First-principles data

formula, space group, case, method, result
Au2AgZn, P4/mmm, 12 GPa, HISS, mean density of states in a window of roughly ±0.2 eV centred on E_F 0.219 states/eV per atom; mean Fermi speed 13.12 10⁵ m/s
sodium ozonide (NaO3), P2_1, -, MS1, mean density of states in a window of roughly ±0.2 eV centred on E_F 1.154 states/eV per atom
In4NAs3, Amm2, -0.75% biaxial strain parallel to (001), DFT-r2SCAN, mean density of states in a window of roughly ±0.2 eV centred on E_F 0.124 states/eV per atom; strain energy 0.657 meV/atom; ⟨σ_∥⟩ (tension positive) -0.578 GPa
HfMoSe2Te2, P-6m2, at the lattice parameters of TiMoSe2Te2, rVV10+SOC, mean density of states in a window of roughly ±0.2 eV centred on E_F 0.571 states/eV per atom
Ta2NbMo3C3, P3m1, -, DFT-r2SCAN, mean density of states in a window of roughly ±0.2 eV centred on E_F 0.346 states/eV per atom
LaPtCu4, F-43m, -, r2SCAN+SOC, mean density of states in a window of roughly ±0.2 eV centred on E_F 0.542 states/eV per atom
lead dioxide (PbO2), C2/m, 3 GPa, N12, mean density of states in a window of roughly ±0.2 eV centred on E_F 0.126 states/eV per atom
Nb2Pd3, Immm, "[010] axis strained by +3%, remaining dimensions unchanged", HSEsol+SOC, mean density of states in a window of roughly ±0.2 eV centred on E_F 0.597 states/eV per atom
In2CCl2, P-3m1, -, DFT (LDA), mean density of states in a window of roughly ±0.2 eV centred on E_F 0.082 states/eV per atom
Hf2NSe, R3m, -, DFT-r2SCAN, mean density of states in a window of roughly ±0.2 eV centred on E_F 0.547 states/eV per atom; mean Fermi speed 4.775 10⁵ m/s; free-carrier plasma energy averaged over all directions 5.122 eV; intraband plasma frequency ω_p (E ∥ ab) 5.006 eV; c-axis unscreened plasma energy 5.347 eV; directionally averaged resistivity–mean free path product 10.57 10⁻¹⁶ Ω m²
Zr2MoAu, Fm-3m, -, DFT-PBEsol, mean density of states in a window of roughly ±0.2 eV centred on E_F 0.779 states/eV per atom; mean Fermi speed 4.275 10⁵ m/s; isotropic shear modulus μ (Hill approximation) 52.67 GPa; aggregate Young's modulus Y (VRH) 142.6 GPa; elastic stiffness coefficient c11 210.8 GPa; elastic stiffness coefficient c12 138.8 GPa
Hf2Au3Li, P4mm, -, AM05, mean density of states in a window of roughly ±0.2 eV centred on E_F 0.560 states/eV per atom
Ir3Pd3Ge2Si, Amm2, -, LAK, mean density of states in a window of roughly ±0.2 eV centred on E_F 0.385 states/eV per atom
Mg2Pd3Sb, P-3m1, "+2.4% biaxial strain in the (0001) plane, other dimensions held", OFR2, mean density of states in a window of roughly ±0.2 eV centred on E_F 0.353 states/eV per atom; ⟨σ_∥⟩ (tension positive) 5.682 GPa
CeCuSeTe, R-3m, -, PBEsol+SOC, mean density of states in a window of roughly ±0.2 eV centred on E_F 2.342 states/eV per atom; maximum site-projected spin moment 0.748 μ_B; largest orbital moment magnitude on any atom 1.074 μ_B
HfTaGaC, P-3m1, -0.5% biaxial strain parallel to (11-20), OFR2, mean density of states in a window of roughly ±0.2 eV centred on E_F 0.291 states/eV per atom
Y3Ag2, Cmmm, -, DFT (LDA), mean density of states in a window of roughly ±0.2 eV centred on E_F 1.015 states/eV per atom
Ta2WCB2, Amm2, -, OFR2, mean density of states in a window of roughly ±0.2 eV centred on E_F 0.536 states/eV per atom
TiMoS4, R3m, -1.6% [1-100] uniaxial strain, r2SCAN+D3(BJ), mean density of states in a window of roughly ±0.2 eV centred on E_F 0.249 states/eV per atom; strain energy 2.538 meV/atom; uniaxial stress (tension positive) -2.836 GPa
CaRh2GaGe, I4mm, -, r2SCAN+D3(BJ), mean density of states in a window of roughly ±0.2 eV centred on E_F 0.392 states/eV per atom
Nb2GaSb3, P-4m2, -, HISS, mean density of states in a window of roughly ±0.2 eV centred on E_F 0.200 states/eV per atom; isotropic shear modulus μ (Hill approximation) 97.53 GPa; aggregate Young's modulus Y (VRH) 236.1 GPa; elastic stiffness coefficient c11 241.9 GPa; elastic stiffness coefficient c12 84.57 GPa; elastic stiffness coefficient c13 62.96 GPa
Be2GePbP4, I-4, -, DFT-PBEsol, mean density of states in a window of roughly ±0.2 eV centred on E_F 0.021 states/eV per atom; isotropic shear modulus μ (Hill approximation) 51.58 GPa; aggregate Young's modulus Y (VRH) 127.0 GPa; elastic stiffness coefficient c11 128.6 GPa; elastic stiffness coefficient c12 54.50 GPa; elastic stiffness coefficient c13 52.98 GPa
SrMo2Si2C, P4/mmm, -, DFT-r2SCAN, "mean density of states in a window of roughly ±0.2 eV centred on E_F 0.431 states/eV per atom; free-carrier plasma energy averaged over all directions 3.626 eV; intraband plasma frequency ω_p (E ∥ ab) 4.101 eV; c-axis unscreened plasma energy 2.410 eV; directionally averaged resistivity–mean free path product 17.64 10⁻¹⁶ Ω m²; bulk resistivity × MFP, basal plane 13.51 10⁻¹⁶ Ω m²"
AgCu6Ge, P-6m2, -, DFT-r2SCAN, mean density of states in a window of roughly ±0.2 eV centred on E_F 0.284 states/eV per atom
W2MnRu, Fm-3m, -, WC, mean density of states in a window of roughly ±0.2 eV centred on E_F 1.392 states/eV per atom; spin polarization near the Fermi level 39.85 %; maximum site-projected spin moment 1.438 μ_B
NbIr2Ga, I4/mmm, -, MS1, mean density of states in a window of roughly ±0.2 eV centred on E_F 0.267 states/eV per atom; mean Fermi speed 4.306 10⁵ m/s
HfZr4Cu, P4/mmm, -, LAK, mean density of states in a window of roughly ±0.2 eV centred on E_F 1.043 states/eV per atom
Zr3HfCN3, P4mm, -, MS1, mean density of states in a window of roughly ±0.2 eV centred on E_F 0.301 states/eV per atom
HfPtCuSi2, I-4m2, -, DFT-HSE06, mean density of states in a window of roughly ±0.2 eV centred on E_F 0.178 states/eV per atom
D022 tantalum trialuminide, -, +2% biaxial strain parallel to (001), optB86b-vdW, mean density of states in a window of roughly ±0.2 eV centred on E_F 0.177 states/eV per atom; mean Fermi speed 3.076 10⁵ m/s; strain energy 12.06 meV/atom; ⟨σ_∥⟩ (tension positive) 5.908 GPa
TiPtAl2, P4/mmm, -, r2SCAN+SOC, mean density of states in a window of roughly ±0.2 eV centred on E_F 0.481 states/eV per atom
Hf2TaNbC4, Pmm2, -, WC, mean density of states in a window of roughly ±0.2 eV centred on E_F 0.289 states/eV per atom